Calculations on the product complex of the gas-phase silylation Mo(CH2CHCH2)Cp(CO)2 + Si2Cl6 → Mo(SiCl3)Cp(CO)2 + SiCl3CH2CHCH2 (S = 0) with ωB97M-V//ωB97X-D3(BJ) (remark: not checked against measurements) yield a ΔH_298 with respect to the isolated reactants of -104.7 kJ/mol.
Calculations on the band of the antisymmetric deformation of CH3 bonded to N (3 modes per cell) at the reacting site before the step O-H* + (O)2Hf(C5H5)(NMe2)* → (O)3Hf(C5H5)* + HNMe2 (earlier: HfCp(NMe2)3 binds at O-H and loses NMe2 as HNMe2, then the grafted group loses NMe2 as HNMe2 to another O-H) on amorphous SiO2 surface carrying 4.1 × 10¹⁴ OH/cm² (1.5 nm² per periodic cell) with GGA-PBEsol (remark: not checked against measurements; one small patch, and a learned potential made the glass; rough, from few k-points) yield an absolute IR intensity A per cell (E ∥ surface, both directions summed) of 42 km/mol.
Calculations on thermal ALD of Ru on Ru(10-15) using Ru(DMPD)(EtCp) followed by O3 (doses: 10 Pa for 2 s then 100 Pa for 10 s, with 5 s purges, dmpd: 2,4-dimethylpentadienyl) with a mean-field microkinetic model on RPBE//rev-vdW-DF2 (worse than guessing on published processes) (remark: this model missed its lab check; every site acts as a step edge in the model; the precursor already loosens a ligand as it lands; the model has no sink for the precursor's carbon, so any that stays limits growth; saturation is unsure, as dense layers rebuild the surface; self-limited growth) yield a net Ru loading per cycle at T = 200 °C of 1.1 atoms/nm².
Calculations on Cr on Cd's site in zinc-blende CdTe (F-43m) (in the growth that favours it most, with chemical potentials relative to the elements of 0 eV for Cr and -0.23 eV for Cd) with r²SCAN+rVV10 with HSE06 band edges (remark: the defect may not keep this charge in a larger cell; not checked against measurements) yield a defect formation energy ΔHD,q (q = +2, EF = EV) of 1.01 eV.